Simulation summary

crystal  symmetry  case  measured  functional  remark  result
diindium pentatelluride(I)  -  -  -  HSE  -  calculated E<sub>g</sub>^dir 1.65 eV
mercury iodide (HgI<sub>3</sub>)  Pmmn  -  -  r²SCAN+D4  -  photon-energy span of the optically clear window above the lowest-lying plasmon mode 0.17 eV; hyperbolic bandwidth 1.44 eV; CIELAB chroma C*<sub>ab</sub> 16; lightness L* 42; a* value 4; yellowness (b*) -16
chalcopyrite copper gallium diselenide  I-42d  -  -  r²SCAN  -  m<sub>e</sub>* 0.09 m_0
Li<sub>4</sub>Si<sub>2</sub>H  Cmmm  -  -  r²SCAN  -  density 1.55 g/cc; signed distance to the hull of all other phases (positive above) -5 meV per atom; cohesive energy E<sub>c</sub> 2.88 eV/atom; DOS at E<sub>F</sub> 0.08 per eV per atom
intermetallic ReRhPt  Pnma  -  -  a learned potential, at 300 K with vibrations, on a structure that the potential relaxed and DFT didn't  -  vibrationally corrected equilibrium volume at room temperature (machine learning interatomic potential) 14.28 Å³ per atom
Na3LiF4  R-3m  -  -  r²SCAN  -  density 2.85 g/cc; signed distance to the hull of all other phases (positive above) 30 meV per atom; cohesive energy E<sub>c</sub> 4.02 eV/atom
InAlN2  I-42d  -  Al0.5In0.5N (alloy, wurtzite, P63mc): optical gap 2.56 eV (film, sputtered on sapphire, degenerate n-type 10^20-10^21 cm-3, Burstein-Moss shifted)  HSE  -  calculated band gap 2.58 eV
Nb<sub>6</sub>GeSb(211) slab  Pm-3  -  -  r²SCAN  -  surface formation energy 1.98 J m-2
cesium orthovanadate  Imm2  -  -  r²SCAN+rVV10  -  volume 23.1 Å³ per atom
lithium zinc oxide (Li<sub>2</sub>Zn<sub>4</sub>O<sub>5</sub>)  I-4  -  -  HSE  -  total magnetic moment per atom 0.00 μ_B/atom
intermetallic ZrHgCd  F-43m  -  -  HSE  -  calculated E<sub>g</sub>^dir 0.32 eV
tetragonal barium yttrium tantalate  -  temperature: 300  -  GGA-PBEsol  -  lattice thermal conductivity along the most conductive direction at room temperature from the Boltzmann transport equation with PBEsol 1.50 W/mK; average κ<sub>L</sub> at room temperature without isotope scattering (PBEsol, phonon BTE) 1.41 W/mK; four-phonon scattering fraction for heat-carrying phonons at room temperature (BTE, PBEsol) 23 %; PBEsol BTE phonon MFP at 50% thermal conductivity accumulation at room temperature 1.1 nm
Ti<sub>5</sub>TaGeSb  Pmm2  -  -  r²SCAN  -  density 7.44 g/cc; cohesive energy E<sub>c</sub> 5.10 eV/atom; DOS at E<sub>F</sub> 0.855 per eV per atom
InI  Cmcm  -  -  r²SCAN+rVV10  -  min. optical phonon freq. 20 cm⁻¹; maximum phonon frequency ω<sub>max</sub> at Γ (with NAC) 110 cm⁻¹
Ca<sub>8</sub>Sb<sub>4</sub>H<sub>2</sub>O  I4/mmm  -  -  r²SCAN  -  volume 24.2 Å³ per atom
NbBC  Cmcm  -  -  GGA-PBEsol  -  resistivity of a square wire of width 8 nm at room temperature 16.8 μΩ-cm
Ba2Hg  I4/mmm  -  -  r²SCAN+rVV10, from the Fermi surface  -  average unscreened plasma frequency 3.62 eV
intermetallic NaRh<sub>2</sub>AgBi<sub>2</sub>  P-3m1  -  -  phonons alone in PBEsol, at 300 K  -  electron mean free path λ (300 K) 7.1 nm
LiGeP  P6<sub>3</sub>mc  -  -  r²SCAN  -  density 3.25 g/cc; cohesive energy E<sub>c</sub> 3.30 eV/atom
Zr2HS3Br3  Cm  -  -  GW (G0W0@r²SCAN)  -  calculated band gap 3.69 eV
manganese arsenide (Mn<sub>3</sub>As<sub>2</sub>)  P2<sub>1</sub>/m  -  -  r²SCAN+rVV10  -  m<sub>e</sub>* 2.15 m_0
Li3VS4  I-42m  -  -  GW (G0W0@r²SCAN)  -  calculated band gap 3.18 eV
lithium yttrium selenide (LiYSe<sub>2</sub>)  Cm  gap: HSE06, wavelength: 589, thickness: 500  -  r²SCAN  -  calculated Kane energy E<sub>P</sub> of the lowest direct interband transition 0.00 eV
intermetallic LiPtBe<sub>2</sub>  Fm-3m  -  -  linear response in r²SCAN  -  electron-phonon coupling constant λ (r2SCAN) 0.63
intermetallic SrEr<sub>2</sub>Mg<sub>5</sub>  P4/mmm  -  -  r²SCAN  -  density 4.06 g/cc; DOS at E<sub>F</sub> 0.72 per eV per atom
intermetallic Zn<sub>2</sub>Al  P6<sub>3</sub>/mmc  -  -  isotropic Eliashberg theory in PBEsol  -  superconducting critical temperature T<sub>c</sub> from the isotropic Eliashberg equations 0.3 K
barium thulium selenide (BaTm<sub>2</sub>Se<sub>4</sub>)  Pnma  -  -  r²SCAN+rVV10  -  density 6.77 g/cc; signed distance to the hull of all other phases (positive above) -69 meV per atom
SnPd2Pr  No. 225  -  -  r²SCAN  4f moments left out  total magnetic moment per atom 0.00 μ_B/atom
CaSmCuCoO<sub>6</sub>  R3  -  -  r²SCAN  -  heat of formation -2.10 eV/atom
scandium hafnium fluoride (ScHfF<sub>7</sub>)  Cmme  temperature: 300  -  Boltzmann equation in PET-MAD, on a structure that the potential relaxed and DFT didn't  -  off-diagonal fraction κ<sub>OD</sub>/κ<sub>L</sub> at room temperature (phonon Boltzmann transport, MLFF) 17 %; proportion of heat-carrying phonon scattering due to 4-phonon interactions at room temperature (Peierls-Boltzmann equation, machine-learning force field) 12 %; MFP below which phonons contribute 50% of κ<sub>lat</sub> at room temperature (ML potential, BTE) 10.5 nm
Ti3InN  Pm-3m  -  -  r²SCAN+rVV10  -  volume 14.6 Å³ per atom
Ba3O(OH)4  P-3m1  -  -  optB86b-vdW  -  volume 16.4 Å³ per atom